Simulation summary

## Co5Cu (P-6m2), +1.5% biaxial strain in the (0001) plane
DFT (LDA) results
DOS within ~0.2 eV of E$_{F}$: 0.845 states/eV per atom
spin polarisation near the Fermi level: -57.97 %
highest spin magnetic moment among all atomic sites: 1.589 μ_B

## Pd$_{3}$In$_{3}$Sn$_{2}$ (R3m), at 6 GPa
DFT (r2SCAN) results
DOS within ~0.2 eV of E$_{F}$: 0.375 states/eV per atom

## InSbTe$_{3}$ (R3m)
TPSS results
remark: doubtful
DOS within ~0.2 eV of E$_{F}$: 0.155 states/eV per atom

## C$_{2}$Si$_{3}$ (R3m)
DFT-PBEsol results
DOS within ~0.2 eV of E$_{F}$: 0.151 states/eV per atom

## Sr₂HfRuO₆ (P4/mmm), at 10 GPa
DFT (r2SCAN) results
DOS within ~0.2 eV of E$_{F}$: 0.413 states/eV per atom

## Na$_{3}$Bi$_{2}$ (C2/c)
DFT-PBE results
remark: doubtful
DOS within ~0.2 eV of E$_{F}$: 0.293 states/eV per atom

## NbWS4 (P-6m2), -0.8% biaxial strain in the (0001) plane
vdW-DF-C09 results
DOS within ~0.2 eV of E$_{F}$: 0.423 states/eV per atom
energy relative to the unstrained structure: 1.957 meV per atom
average in-plane stress (tensile positive): -2.311 GPa

## Ta$_{2}$WRu (P4/mmm), -1.5% uniaxial strain along [110]
DFT-PBEsol results
DOS within ~0.2 eV of E$_{F}$: 0.433 states/eV per atom
energy relative to the unstrained structure: 3.246 meV per atom
uniaxial tensile stress (negative in compression): -4.319 GPa

## MnFeSb (P$\bar{6}$2m), on the lattice of MnFeAs
DFT (LDA) results
DOS within ~0.2 eV of E$_{F}$: 0.638 states/eV per atom
spin polarisation near the Fermi level: -74.64 %
highest spin magnetic moment among all atomic sites: 2.875 μ_B

## FePt (R$\bar{3}$m)
DFT-PBEsol results
DOS within ~0.2 eV of E$_{F}$: 0.746 states/eV per atom
average Fermi velocity: 4.530 10⁵ m/s
spin polarisation near the Fermi level: -49.82 %
highest spin magnetic moment among all atomic sites: 2.892 μ_B
experimental value: FePt (CuAuI type, P4/mmm): ordered moment = 2.8 μB (for Fe, 300 K, atomically ordered)

## TaMoSe$_{4}$ (P$\bar{6}$m2)
rSCAN results
DOS within ~0.2 eV of E$_{F}$: 0.409 states/eV per atom

## MoNiSi$_{2}$ (P2$_{1}$)
DFT (r2SCAN) results
DOS within ~0.2 eV of E$_{F}$: 0.354 states/eV per atom

## SrCu$_{2}$Sb$_{2}$ (P$\bar{3}$m1)
DFT-PBE results
DOS within ~0.2 eV of E$_{F}$: 0.483 states/eV per atom

## AgCrSeTe (R3m), at 2 GPa
RPBE results
DOS within ~0.2 eV of E$_{F}$: 0.499 states/eV per atom
average Fermi velocity: 3.365 10⁵ m/s
spin polarisation near the Fermi level: 96.00 %
highest spin magnetic moment among all atomic sites: 3.380 μ_B

## CoFe (R-3m)
DFT-PBE results
DOS within ~0.2 eV of E$_{F}$: 1.225 states/eV per atom
average Fermi velocity: 2.763 10⁵ m/s
spin polarisation near the Fermi level: -31.91 %
highest spin magnetic moment among all atomic sites: 2.384 μ_B
experimental value: CoFe (Pm-3m): ordered moment = 2.9 μB (for Fe)

## SnPbGe$_{2}$ (Pmn2$_{1}$)
LAK results
DOS within ~0.2 eV of E$_{F}$: 0.052 states/eV per atom

## Na$_{2}$Zn (I4/mcm)
DFT (r2SCAN) results
remark: doubtful: it relaxed to a cell whose proportions differ from the given one's by over 8%
DOS within ~0.2 eV of E$_{F}$: 0.340 states/eV per atom

## CSi7 (P3m1)
rev-vdW-DF2 results
DOS within ~0.2 eV of E$_{F}$: 0.099 states/eV per atom

## Mg4ZnSb (R-3m)
DFT (r2SCAN) results
remark: doubtful
DOS within ~0.2 eV of E$_{F}$: 0.229 states/eV per atom

## V3C2F (P-4m2)
DFT-PBE results
DOS within ~0.2 eV of E$_{F}$: 0.838 states/eV per atom
spin polarisation near the Fermi level: 18.54 %
highest spin magnetic moment among all atomic sites: 0.654 μ_B

## Ta$_{2}$VN$_{3}$ (P$\bar{6}$)
LAK results
DOS within ~0.2 eV of E$_{F}$: 0.148 states/eV per atom

## TaWS$_{2}$Se$_{2}$ (P3m1)
DFT-PBE results
DOS within ~0.2 eV of E$_{F}$: 0.420 states/eV per atom

## TiP (P6$_{3}$/mmc)
DFT-PBEsol results
remark: doubtful: the average over energy may be far from the value at the Fermi level itself, and can even change the other way
DOS within ~0.2 eV of E$_{F}$: 0.353 states/eV per atom

## cubic Laves phase ZrW$_{2}$, -1.2% biaxial strain in the (001) plane
PW91 results
DOS within ~0.2 eV of E$_{F}$: 0.473 states/eV per atom
energy relative to the unstrained structure: 5.365 meV per atom
average in-plane stress (tensile positive): -3.909 GPa